Simulation summary

r²SCANh predicts that ScB3O6 in C2, no. 5 has a calculated band-gap energy of 5.8 eV.

r2SCAN gives BaLa2ZnO5 in I4/mcm, no. 140 an αV/3 at 300 K (r2SCAN, full QHA) of 15.2 ppm/°C and a proportion of the positive part of the thermal expansion coefficient α at 300 K cancelled by phonons with Grüneisen parameter γ < 0, from the r2SCAN functional of 0.00 %.

In the lab, Al0.5Ga0.5As (alloy, F-43m) shows a thermal conductivity of 11 W/(m K) (alloy). Boltzmann equation in the hybrid HSE06 predicts that CuAu-I GaAlAs2 has a relative coherence contribution to the lattice thermal conductivity at 300 K (BTE, HSE06) of 0.07 %, a lattice thermal conductivity anisotropy ratio κ_max/κ_min at 300 K (BTE, HSE06) of 1.14, a smallest eigenvalue of κ_lat (HSE06, phonon BTE, T = 300 K) of 39.22 W/mK, an average phonon broadening relative to mode frequency at 300 K from the BTE with the HSE06 hybrid functional of 0.33 %, a direction-averaged lattice thermal conductivity κ_lat at 300 K from the HSE06 phonon BTE of 42.97 W/mK and an isotropically averaged κph for 20 nm grains at 300 K at the HSE06 level of 6.24 W/mK.

r2SCAN predicts that the (10-11) face of Pr3Rh7Pd2 in R-3m, no. 166 has a surface energy σ of 1.8 J/m^2.

r2SCAN gives Sc4CdZn3 in P4/mmm a calculated density of 5.25 g/cm^3, a ΔE vs. competing phases of 1 meV per atom and a total density of states (TDOS) at EF of 0.75 per eV per atom.

Boltzmann equation in PET-MAD, on a structure that the potential relaxed and DFT didn't gives BaSn2O5 in Pbam, no. 55 (temperature: 300) a coherence fraction κC/κL at 300 K (MLIP, BTE) of 4.76 %, a relative contribution of four-phonon processes to the scattering of heat-carrying modes at 300 K, from the Boltzmann transport equation with a machine-learned potential of 4.4 %, a MFP below which phonons contribute 50% of κ_lat at 300 K (ML potential, BTE) of 73.3 nm, an a-axis lattice thermal conductivity at 300 K (BTE, machine-learned potential) of 6.55 W/mK, a bb component of the lattice thermal conductivity tensor at 300 K (BTE with MLIP force constants) of 7.97 W/mK and a lattice thermal conductivity κL in the c direction at 300 K from the phonon BTE with a machine learning interatomic potential of 8.86 W/mK.

Boltzmann equation in r²SCAN, with Sr's mass set to 16 predicts that SrBe3O4 in P-62c, no. 190 (temperature: 300, mass of: Sr, mass: 16.0) has a share of κ_lat due to interband phonon tunnelling at 300 K (r2SCAN, Boltzmann equation, mass substitution on one element) of 4.92 %, a Γ_4ph/Γ_total of heat-carrying phonons at 300 K (r2SCAN, BTE, mass of one element changed) of 8.0 %, a phonon MFP at 50% κL accumulation at 300 K from the r2SCAN BTE with the atomic mass of one element modified of 13.1 nm, a κL along a at 300 K (BTE, r2SCAN, one element's mass modified) of 12.11 W/mK, a b-axis lattice thermal conductivity at 300 K (BTE, r2SCAN) with the atomic mass of one element changed of 12.11 W/mK and a c-axis lattice thermal conductivity at 300 K from the Boltzmann transport equation in r2SCAN with the atomic mass of one element altered of 11.63 W/mK.

r²SCAN+U predicts that CrVO3 in R3c, no. 161 has a mean atomic volume of 10 Å3/atom.

Experimentally, NbC (Fm-3m) has a density of 7.82 g/cm³ (cubic, theoretical (fully dense)) and a cohesive energy of 384 kcal/mol. r2SCAN gives B1 NbC a calculated density of 7.74 g/cm^3, a ΔE vs. competing phases of 5 meV per atom, a cohesive energy of 7.66 eV atom⁻¹ and a total density of states (TDOS) at EF of 0.35 per eV per atom.

r²SCAN+rVV10 predicts that Hf4ZnN2 in Cmcm has a compression modulus of 197 GPa.

r²SCAN+U predicts that Mg2TiO4 in P4122 (temperature: 300) has a lattice thermal conductivity along the most conductive direction at 300 K (BTE, r2SCAN+U) of 14.58 W/mK, an average lattice thermal conductivity of the isotopically pure crystal at 300 K (BTE, r2SCAN+U) of 14.28 W/mK, a 4-phonon to total scattering rate ratio τ_4ph⁻¹/τ_tot⁻¹ for heat-carrying modes (phonon BTE, r2SCAN+U, 300 K) of 3.0 %, a Λ50 (r2SCAN+U phonon BTE, 300 K) of 103.5 nm, an a-axis lattice thermal conductivity κ_lat at 300 K (r2SCAN+U, phonon BTE) of 13.96 W/mK and a lattice contribution to the thermal conductivity along b at 300 K (Peierls–Boltzmann equation, r2SCAN with a Hubbard U correction) of 13.96 W/mK.

G0W0@r²SCAN predicts that Pd2BiPo in P-6m2, no. 187 has a G0W0 quasiparticle lifetime of electrons 2 eV above the Fermi level of 8.1 fs, a G0W0 electron inelastic mean free path at 2 eV of 6.5 nm, a G0W0 electron inelastic mean free path at 5 eV of 2.2 nm, a G0W0 hole lifetime at 2 eV of 9.0 fs and a hole λ_inel (2 eV, G₀W₀) of 2.3 nm.

r2SCAN gives the (0001) surface of Rh2Pd3 in R-3m a surface energy σ of 1.5 J/m^2.

r2SCAN predicts that Mo2S3 in P21/m, no. 11 has an energy width of the hyperbolic regime of 0.56 eV, a chroma C* of 2, a CIE L* of 69.8, a CIE a* of 0.00, a CIELAB b* of -2 and a lowest principal plasma energy of 0.97 eV.

Boltzmann equation in PBEsol gives InAl7Sb8 in F-43m, no. 216 (temperature: 300) an isotropic average of κph at T = 300 K from the Peierls-Boltzmann equation at the PBEsol level of 20.49 W/mK, a lowest directional κL at 300 K from the PBEsol phonon Boltzmann transport equation of 20.49 W/mK, a lattice thermal conductivity anisotropy κ_max/κ_min at 300 K (PBEsol, BTE) of 1.00 and a PBEsol-BTE average phonon linewidth normalized by frequency at 300 K of 0.38 %.

r2SCAN gives CuAlSeS in Cc (temperature: 300) a r2SCAN Boltzmann-transport lattice thermal conductivity κl along the best-conducting direction at 300 K of 6.84 W/mK, an average lattice thermal conductivity κL at 300 K without isotope scattering (Boltzmann transport equation, r2SCAN) of 6.05 W/mK, a four-phonon contribution to the total scattering rate of heat-carrying phonons at 300 K (BTE, r2SCAN) of 11.2 %, a thermal-conductivity-weighted median phonon mean free path at 300 K from r2SCAN BTE calculations of 178.8 nm, an a-axis lattice thermal conductivity at 300 K (r2SCAN, phonon BTE) of 5.80 W/mK and a r2SCAN lattice thermal conductivity κL in the b direction at 300 K from the phonon Boltzmann equation of 5.41 W/mK.